Mn3 N1 Rh1 (No. 115), Al_Rh, on 1 of 8 sublattice sites
functional: PBEsol+DMFT
largest screened d-shell local moment in the paramagnetic phase: 3.374 μ_B
maximum instantaneous local moment of a d shell: 3.584 μ_B

O2 S1 W1 (No. 123)
functional: r²SCAN
bulk elastic modulus: 185 GPa

As2 Bi4 Po6 Se3 (No. 12)
functional: r2SCAN+rVV10
remark: doubtful: it includes the strain energy of another functional's geometry
enthalpy of mixing ΔH_mix from the R-3m end members Po2As2Se and Po2Bi2Se: 10.17 meV/atom

ordered Mg0.2Hg0.4Zn0.4Te (No. 8), neutral V_Zn (site 2 of 2), vs. pure elements, 30 atoms/cell
functional: r2SCAN+SOC
remark: doubtful: it includes the strain energy of another functional's geometry
formation energy E_f: 2.10 eV

C3 Mo1 Ti2 W1 (No. 1), Ta_Mo, on 1 of 4 sublattice sites
functional: MS0
remark: doubtful: it includes the strain energy of another functional's geometry
energy of substitution: -0.73 eV

Sn1 Ta2 (No. 139), (001) surface, d_slab = 9.0 Å
functional: PET-OMAD-S (machine-learned potential)
surface formation energy: 3.29 J m⁻²

Ge13 Sn1 (No. 44), neutral V_Ge (site 2 of 7), 28-atom simulation cell
functional: PBEsol
DOS within ~0.4 eV of EF: 0.186 states/eV per atom

Y6Ga2Al (P-62m)
functional: MACE-MPA-0 (machine-learned potential)
volume: 27.0 Å³ per atom

Hf1 S6 Zr2 (No. 148), Nb_Hf, on 1 of 4 sublattice sites
functional: rVV10
calculated largest energy gap near the Fermi level: 0.612 eV
calculated energy gap between occupied and unoccupied states: 0.000 eV

Ga4 La3 Pt4 (No. 12), Zn_Pt (6-fold site), on 1 of 12 sublattice sites
functional: r²SCAN
DOS within ~0.4 eV of EF: 0.472 states/eV per atom

Ca1 Mg1 Rb2 Sb2 (No. 115), neutral V_Sb, 24-atom simulation cell
functional: LDA
calculated energy gap between occupied and unoccupied states: 0.000 eV

Co2 Ni4 Zr1 (No. 139), (101) surface, d_slab = 3.7 Å
functional: HISS
remark: doubtful
vacuum work function: 4.44 eV

In1 N1 Ni3 (No. 221), Zn_In, on 1 of 8 sublattice sites
functional: PET-OMat-S (machine-learned potential)
energy of substitution: -0.36 eV

Cu3 Nb12 Pb1 (No. 202)
functional: HSE06
enthalpy of formation: 0.12 eV per atom

Ge1 Mo1 Si1 (No. 129), (100) surface, d_slab = 5.1 Å
functional: r²SCAN
calculated VBM–CBM gap: 0.00 eV

Y2IrNi (Amm2), (010) surface, 5.8 Å film
functional: HSE12s
remark: doubtful: it includes the strain energy of another functional's geometry
surface formation energy: 1.55 J m⁻²